Task: estimate the PBEsol result for SiGeSe4O12 (P-1).
Answer: static permittivity 8.2